DFT results

tetragonal SrAgTeBr (space group P4/nmm) by PBEsol (remark: without LO-TO splitting) -> highest zone-center phonon frequency 165 cm-1
tetragonal ScSb (scandium antimonide) (space group P4/mmm) by PBEsol (remark: without LO-TO splitting) -> highest zone-center phonon frequency 194 cm-1
tetragonal CoPt (space group P4/nmm) by r2SCAN (remark: without LO-TO splitting) -> highest zone-center phonon frequency 261 cm-1
rhombohedral CaAu4Sb2 (space group R-3m) by PET-MAD-S 1.6 (machine-learned potential) (remark: without LO-TO splitting) -> highest zone-center phonon frequency 168 cm-1
tetragonal WTi8 (space group I4/mmm) by PET-OMat-S (machine-learned potential) (remark: without LO-TO splitting) -> highest zone-center phonon frequency 236 cm-1
CoCuAl (space group I4mm) by MACE-MPA-0 (machine-learned potential) (remark: without LO-TO splitting) -> highest zone-center phonon frequency 284 cm-1
trigonal Cd3ZnS2Te2 (space group P3m1) by Stillinger-Weber (force field) (remark: without LO-TO splitting) -> highest zone-center phonon frequency 409 cm-1
trigonal Rb2Pb2PAs (space group P3m1) by r2SCAN (remark: without LO-TO splitting) -> highest zone-center phonon frequency 264 cm-1
orthorhombic LuGeNO2 (space group Imma) by SevenNet-l3i5+D3(BJ) (machine-learned potential) (remark: without LO-TO splitting) -> highest zone-center phonon frequency 771 cm-1
triclinic C16H15 (space group P-1), pressurized to 0.5 GPa by SevenNet-l3i5+D3(BJ) (machine-learned potential) (remark: without LO-TO splitting) -> highest zone-center phonon frequency 3148 cm-1
GaAl2BSb4 (space group Imm2) by PET-OMat-S (machine-learned potential) (remark: without LO-TO splitting) -> highest zone-center phonon frequency 592 cm-1
Co2CuPtIr2Si6 (space group Pm) by MACE-MPA-0 (machine-learned potential) (remark: without LO-TO splitting) -> highest zone-center phonon frequency 454 cm-1
orthorhombic Mn6Pd5Ni (space group Immm) by PET-OMat-S (machine-learned potential) (remark: not the ground state; without LO-TO splitting) -> highest zone-center phonon frequency 220 cm-1
triclinic C28H30O2S2 (space group P-1), pressurized to 2 GPa by PET-MAD-S 1.6+D3(BJ) (machine-learned potential) (remark: without LO-TO splitting) -> highest zone-center phonon frequency 3199 cm-1
NiCu4 (space group P42/m) by MACE-MPA-0 (machine-learned potential) (remark: without LO-TO splitting) -> highest zone-center phonon frequency 241 cm-1
tetragonal La3RhTe2 (space group I4/mmm) by HSE06 (remark: without LO-TO splitting) -> highest zone-center phonon frequency 144 cm-1
BeHg2SSe2 (space group Cmc21) by PBEsol (remark: without LO-TO splitting) -> highest zone-center phonon frequency 533 cm-1
tetragonal IrNiP (space group P4/nmm) by r2SCAN (remark: without LO-TO splitting) -> highest zone-center phonon frequency 506 cm-1
rhombohedral HgZnSSe (space group R3m), +3% (0001) biaxial strain, out-of-plane dimension fixed by LDA (remark: without LO-TO splitting) -> highest zone-center phonon frequency 260 cm-1
monoclinic TaCr2Mo8 (space group C2/m) by SevenNet-l3i5 (machine-learned potential) (remark: without LO-TO splitting) -> highest zone-center phonon frequency 222 cm-1
tetragonal Zr5GaGe2 (space group I4/mcm) by PET-OMat-S (machine-learned potential) (remark: without LO-TO splitting) -> highest zone-center phonon frequency 256 cm-1
monoclinic NaBiZr2O6 (space group C2/m) by MACE-MPA-0 (machine-learned potential) (remark: without LO-TO splitting) -> highest zone-center phonon frequency 752 cm-1
tetragonal InAl4P4As (space group I-4) by PBEsol (remark: without LO-TO splitting) -> highest zone-center phonon frequency 431 cm-1
cubic CuHf (space group Pm-3m) by r2SCAN (remark: without LO-TO splitting) -> highest zone-center phonon frequency 145 cm-1
triclinic MgCd2Zn2O5 (space group P1) by SevenNet-0 (machine-learned potential) (remark: without LO-TO splitting) -> highest zone-center phonon frequency 523 cm-1
FePdMg2N (space group P4/mmm) by MACE-MPA-0 (machine-learned potential) (remark: without LO-TO splitting) -> highest zone-center phonon frequency 632 cm-1
tetragonal CoNi5Al (space group I4mm) by EAM (force field) (remark: doubtful: it relaxed to a cell whose proportions differ from the given one's by over 8%; without LO-TO splitting) -> highest zone-center phonon frequency 304 cm-1
hexagonal Ti3Co2Al3 (space group P-62m) by EAM (force field) (remark: doubtful: it relaxed to a cell whose proportions differ from the given one's by over 8%; without LO-TO splitting) -> highest zone-center phonon frequency 280 cm-1
trigonal PbCdZn2Se4 (space group P3m1) by MACE-MPA-0 (machine-learned potential) (remark: without LO-TO splitting) -> highest zone-center phonon frequency 197 cm-1
trigonal InGa7Se5S3 (space group P3m1) by PET-MAD-S 1.6+D3(BJ) (machine-learned potential) (remark: without LO-TO splitting) -> highest zone-center phonon frequency 331 cm-1
cubic LaP (lanthanum phosphide) (space group Fm-3m), in the AmP lattice by HSE06 (remark: without LO-TO splitting) -> highest zone-center phonon frequency 196 cm-1
monoclinic Al2W2O7 (space group C2/m) by MACE-MPA-0 (machine-learned potential) (remark: doubtful: it relaxed to a cell whose proportions differ from the given one's by over 8%; without LO-TO splitting) -> highest zone-center phonon frequency 790 cm-1